Calculated properties

| Crystal | Space group | Case | Theory | Remark | Result | lab value |
|---|---|---|---|---|---|---|
| ordered Zr0.5Ti0.5N | C2/m | - | DFT (LDA) | doubtful: it includes the strain energy of another functional's geometry | formation enthalpy -2.1 eV per atom | - |
| Ga6N5P | P3m1 | - | DFT (PBEsol) | - | elastic stiffness coefficient c33 308.2 GPa; elastic stiffness coefficient c44 70.46 GPa | - |
| SnSiO4 | P-421m | - | DFT (r2SCAN) | doubtful: it includes the strain energy of another functional's geometry | formation enthalpy -2.3 eV per atom | - |
| CuMg4O5 | I4/mmm | - | DFT (PBEsol) | - | average volume per atom 9 Å³ per atom | - |
| stannite Cu2MnSnSe4 | I-42m | on the lattice of Cu2HgSnSe4 | DFT (LDA) | - | net magnetization 0.6 μ_B/atom | - |
| As3Bi7 | Cm | -1% isotropic strain within the (010) plane | DFT (LDA) | doubtful | DOS within ~0.2 eV of EF 0.144 states/eV per atom | - |
| ordered In0.5Ga0.5Sb | P3m1 | -1.5% uniaxial deformation along [0001] | hybrid DFT (HSE06) | doubtful: the k-points may have missed a band edge, or a crossing of bands | calculated band gap Eg 0.2 eV | unstrained In0.5Ga0.5Sb (alloy, F-43m): band gap 0.43 eV |
| MoN2Zr | R-3m | - | PET-OMAD-S (machine-learned potential) | - | elastic stiffness coefficient c44 201.5 GPa | - |
| SnSe2 | I-42d | - | DFT (r2SCAN) | doubtful: it includes the strain energy of another functional's geometry | formation enthalpy -0.4 eV per atom | SnSe2 (P-3m1): formation enthalpy -124.7 kJ/mol, or -0.4308 eV/atom (298 K) |
| AgAu3Pd4 | C2/m | - | DFT (PBE) | - | average volume per atom 17 Å³ per atom | - |
| AsSSb3Te5 | R3m | - | PBE+D3(BJ) | - | density 6.394 g/cm³; mean nearest-neighbor separation 2.915 Å; a-axis lattice constant 4.151 Å; c lattice constant 57.98 Å; average nearest-neighbor distance at the 6-coordinate As site 2.911 Å | - |
| VCoSi | F-43m | - | DFT (LDA) | - | average electron effective mass 0.32 mₑ | - |
| ordered In0.75Ga0.25As0.5Sb0.5 | Cm | (010) biaxial strain, ε∥ = +2.4%, ε⊥ = 0 | DFT (r2SCAN) | - | total energy per atom referenced to zero strain 12.88 meV per atom; average in-plane normal stress (+ tensile, − compressive) 2.723 GPa | - |
| ordered Sn0.2Ge0.1Si0.7 | Cm | -1% isotropic strain within the (010) plane | HSE06@PBE | - | calculated smallest direct gap 1.076 eV | - |
| Ga3O6Sc | R3 | - | DFT (PBE) | - | average electron effective mass 0.32 mₑ | - |
| CuGe2O5Sn | P3m1 | +1% isotropic strain within the (0001) plane | rev-vdW-DF2 | - | a-axis lattice constant 3.205 Å; c lattice constant 15.01 Å; density 5.066 g/cm³; mean nearest-neighbor separation 2.032 Å; shortest O nearest-neighbour distance 1.851 Å; longest center-to-vertex distance in the O coordination polyhedron 2.125 Å | - |